Computed values

DyOF in R-3m was studied in DFT-r2SCAN, where its bulk modulus divided by modulus of rigidity equals 2.11, its longitudinal sound velocity equals 5.47 km/s, its transverse elastic wave velocity vt equals 2.95 km/s, its mean sound velocity vm equals 3.29 km/s, its ΘD equals 417 K and its κ_min equals 1.1 W m⁻¹ K⁻¹.
TiCo₄Al₃ in I4/mmm was studied in DFT-r2SCAN (remark: metallic, and in good metals electrons carry most of the heat), where its bulk modulus divided by modulus of rigidity equals 1.43, its longitudinal sound velocity equals 7.29 km/s, its transverse elastic wave velocity vt equals 4.38 km/s, its mean sound velocity vm equals 4.85 km/s, its ΘD equals 633 K and its κ_min equals 1.7 W m⁻¹ K⁻¹.
Within DFT-r2SCAN, NdMgGa in P-62m (remark: metallic, and in good metals electrons carry most of the heat) is found to have a bulk modulus divided by modulus of rigidity of 1.35, a longitudinal sound velocity of 4.65 km/s, a transverse elastic wave velocity vt of 2.84 km/s, a mean sound velocity vm of 3.14 km/s, a ΘD of 323 K and a κ_min of 0.69 W m⁻¹ K⁻¹.
Within DFT-r2SCAN, Sc6SbP2Se3 in C2/m (remark: metallic, and in good metals electrons carry most of the heat) is found to have a bulk modulus divided by modulus of rigidity of 1.51, a longitudinal sound velocity of 5.89 km/s, a transverse elastic wave velocity vt of 3.49 km/s, a mean sound velocity vm of 3.87 km/s, a ΘD of 419 K and a κ_min of 0.95 W m⁻¹ K⁻¹.
Within DFT-r2SCAN, V₆CoNi in Pm3̄ (remark: metallic, and in good metals electrons carry most of the heat) is found to have a bulk modulus divided by modulus of rigidity of 2.02, a longitudinal sound velocity of 7.20 km/s, a transverse elastic wave velocity vt of 3.93 km/s, a mean sound velocity vm of 4.38 km/s, a ΘD of 564 K and a κ_min of 1.6 W m⁻¹ K⁻¹.
Within r2SCAN+rVV10, C₈H₆Br₂O₄ in P2₁/c is found to have a bulk modulus divided by modulus of rigidity of 2.12, a longitudinal sound velocity of 3.17 km/s, a transverse elastic wave velocity vt of 1.71 km/s, a mean sound velocity vm of 1.90 km/s, a ΘD of 253 K and a κ_min of 0.73 W m⁻¹ K⁻¹.
V6CrGe in Pm-3 was studied in DFT-r2SCAN (remark: metallic, and in good metals electrons carry most of the heat), where its bulk modulus divided by modulus of rigidity equals 1.77, its longitudinal sound velocity equals 6.80 km/s, its transverse elastic wave velocity vt equals 3.86 km/s, its mean sound velocity vm equals 4.29 km/s, its ΘD equals 541 K and its κ_min equals 1.4 W m⁻¹ K⁻¹.
Within r2SCAN+U, Ag2CoAlF7 in P-1 is found to have a bulk modulus divided by modulus of rigidity of 2.84, a longitudinal sound velocity of 4.74 km/s, a transverse elastic wave velocity vt of 2.32 km/s, a mean sound velocity vm of 2.61 km/s, a ΘD of 333 K and a κ_min of 0.96 W m⁻¹ K⁻¹.